DFT results

When Ge9Si (I-4, tetragonal) is calculated with r2SCAN meta-GGA, the shear modulus is 57 GPa and the Young's modulus E is 136 GPa.

We ran r2SCAN+D4 on CuTe (P4/nmm, tetragonal) and found that its shear modulus is 14.7 GPa and its Young's modulus E is 38.4 GPa.

When Ni5Ge3 (C2/c, monoclinic) is calculated with r2SCAN meta-GGA, the shear modulus is 65 GPa and the Young's modulus E is 173 GPa.

We ran r2SCAN meta-GGA on Tl2SiO3 (Cmc2_1, orthorhombic) and found that its shear modulus is 15 GPa and its Young's modulus E is 36 GPa.

When SrTe3O8 (P42/m) is calculated with r2SCAN+rVV10, the shear modulus is 35 GPa and the Young's modulus E is 95 GPa.

We ran r2SCAN meta-GGA on Zn3BeS4 (I-42m, tetragonal) and found that its shear modulus is 42 GPa and its Young's modulus E is 108 GPa.

We ran r2SCAN meta-GGA on CuGeAsSe (R3m) and found that its shear modulus is 32 GPa and its Young's modulus E is 82 GPa.

We ran r2SCAN meta-GGA on BaC6F (P63/mmc) and found that its shear modulus is 81 GPa and its Young's modulus E is 204 GPa.

We ran r2SCAN+U on MgCrRhO4 (Imma, orthorhombic) and found that its shear modulus is 64 GPa and its Young's modulus E is 171 GPa.

When Pb2BiIn3S8 (C2/m, monoclinic) is calculated with r2SCAN meta-GGA, the shear modulus is 28 GPa and the Young's modulus E is 71 GPa.

We ran r2SCAN meta-GGA on Ti3Sn11O7 (P21) and found that its shear modulus is 35 GPa and its Young's modulus E is 86 GPa.

We ran r2SCAN meta-GGA on GeTa5N4 (P-6m2, hexagonal) and found that its shear modulus is 171 GPa and its Young's modulus E is 432 GPa.

We ran r2SCAN+U on CoTa2O6 (P4_2/mnm, tetragonal) and found that its shear modulus is 91 GPa and its Young's modulus E is 238 GPa.

We ran r2SCAN+U on CuWO4 (P2_1/c, monoclinic) and found that its shear modulus is 16 GPa and its Young's modulus E is 40 GPa.

We ran r2SCAN+rVV10 on KYTe4 (P4/nbm, tetragonal) and found that its shear modulus is 20 GPa and its Young's modulus E is 50 GPa.

We ran r2SCAN+U on NaAgCu2O4 (P-1, triclinic) and found that its shear modulus is 33 GPa and its Young's modulus E is 89 GPa.

We ran r2SCAN+U on AlVO4 (C2/m) and found that its shear modulus is 88 GPa and its Young's modulus E is 226 GPa.

We ran r2SCAN meta-GGA on Ca5Bi3Ti3Ta5O28 (P1) and found that its shear modulus is 89 GPa and its Young's modulus E is 223 GPa.

We ran r2SCAN meta-GGA on InGeSe (R-3m, rhombohedral) and found that its shear modulus is 15 GPa and its Young's modulus E is 37 GPa.

We ran r2SCAN+rVV10 on CsDyCdSe3 (Cmcm, orthorhombic) and found that its shear modulus is 18 GPa and its Young's modulus E is 45 GPa.

We ran r2SCAN meta-GGA on FeNiB2 (Pmc2_1, orthorhombic) and found that its shear modulus is 151 GPa and its Young's modulus E is 378 GPa.

We ran r2SCAN meta-GGA on K2LiSi4As5Te2 (Cmc2_1, orthorhombic) and found that its shear modulus is 18 GPa and its Young's modulus E is 46 GPa.

We ran r2SCAN+rVV10 on PtSnSe (P2_13, cubic) and found that its shear modulus is 63 GPa and its Young's modulus E is 161 GPa.

We ran r2SCAN meta-GGA on CoN (F-43m) and found that its shear modulus is 56 GPa and its Young's modulus E is 152 GPa.